DFT results

Crystal & Symmetry & Case & Functional & Remark & Formation energy [eV per atom] \\
\hline
trigonal Sb$_{2}$B$_{2}$P$_{3}$As & P3m1 & - & DFT-PBEsol & - & 0.01 \\
tetragonal NbTiSc$_{2}$Ge$_{2}$ & P$\bar{4}$m2 & - & revTPSS & doubtful: it includes the strain energy of another functional's geometry & -0.79 \\
trigonal AlGa$_{4}$InN$_{6}$ & P3 & - & PET-OMAD-S (machine-learned potential) & - & -0.65 \\
orthorhombic Al$_{2}$Rh$_{3}$Ru$_{3}$ & Pmmm & - & DFT-r2SCAN & - & -0.24 \\
Pb2MgSn3S6 & C2/m & - & DFT-PBEsol & - & -0.62 \\
CrMoP8 & C2 & - & PET-OMat-S (machine-learned potential) & - & -0.31 \\
Sn2Ge3S5 & Immm & - & revTPSS & doubtful: it includes the strain energy of another functional's geometry & -0.32 \\
monoclinic Mo$_{2}$BaO$_{5}$ & C2/m & - & DFT-PBEsol & - & -2.32 \\
Zr6NiIn2 & P-62m & - & SevenNet-l3i5 (machine-learned potential) & - & -0.29 \\
orthorhombic GeRuSi & Pnma & - & DFT-PBEsol & - & -0.33 \\
monoclinic C$_{2}$H$_{8}$NO$_{2}$P & P2$_{1}$/c & - & r2SCAN+D3(BJ)-ATM & - & -0.67 \\
trigonal TiZr$_{3}$Sb$_{4}$ & P$\bar{3}$m1 & - & DFT (LDA) & doubtful: it includes the strain energy of another functional's geometry & -0.67 \\
orthorhombic CdCa & Pnma & - & DFT-HSE06 & doubtful: it includes the strain energy of another functional's geometry & -0.29 \\
monoclinic C$_{8}$H$_{4}$Sb$_{2}$ & P2$_{1}$/c & - & DFT (LDA) & doubtful: it includes the strain energy of another functional's geometry & 0.54 \\
Ag2CuSnS4 & I-42m & - & PET-OMat-S (machine-learned potential) & - & -0.23 \\
cubic NiFe$_{3}$N$_{4}$ & P$\bar{4}$3m & - & RPA@PBEsol & doubtful: it includes the strain energy of another functional's geometry & 0.18 \\
monoclinic PbZrBa$_{2}$O$_{6}$ & C2/m & - & r2SCAN+rVV10 & doubtful: it includes the strain energy of another functional's geometry & -2.88 \\
Ba2Fe2OSe2F2 & I4/mmm & - & DFT-PBEsol & - & -1.99 \\
rhombohedral Al$_{4}$Fe$_{2}$Mn & R$\bar{3}$m & - & RPA@PBEsol & doubtful: it includes the strain energy of another functional's geometry & -0.23 \\
monoclinic Sc$_{6}$InBAl$_{4}$N$_{12}$ & Cm & - & DFT-PBEsol & - & -1.34 \\
monoclinic PbTeS$_{4}$ & P2/m & - & r2SCAN+D3(BJ) & - & -0.05 \\
tetragonal CuAuPS$_{4}$ & I$\bar{4}$ & - & DFT-HSE06 & doubtful: it includes the strain energy of another functional's geometry & -0.13 \\
monoclinic SnPbLi$_{2}$S$_{2}$Se$_{2}$ & P2 & P2 order with 44% unlike pairs & DFT-PBEsol & - & -0.77 \\
orthorhombic CuNb$_{3}$ & Cmmm & - & SevenNet-0 (machine-learned potential) & - & 0.08 \\
trigonal SnPdTi$_{6}$ & P3 & - & PET-OMat-S (machine-learned potential) & - & -0.34 \\
monoclinic Na$_{2}$I$_{3}$Br & C2/m & - & DFT-PBEsol & - & -1.02 \\
trigonal Sn$_{4}$CuAuPd$_{2}$ & P$\bar{3}$1m & - & DFT (LDA) & doubtful: it includes the strain energy of another functional's geometry & -0.28 \\
trigonal Rh$_{8}$HfAg$_{3}$ & P3m1 & - & BEEF-vdW & - & -0.04 \\
monoclinic Bi$_{2}$NaLiSe$_{4}$ & P2/m & - & PET-MAD-S 1.6 (machine-learned potential) & - & -0.83 \\
cubic HgKF$_{3}$ & Pm$\bar{3}$m & - & DFT-r2SCAN & - & -2.12 \\
monoclinic PdSiS$_{4}$ & P2/m & - & r2SCAN+D3(BJ) & doubtful: it includes the strain energy of another functional's geometry & -0.57 \\
monoclinic AgAuK$_{2}$Te$_{2}$ & C2/m & - & DFT-PBEsol & - & -0.56 \\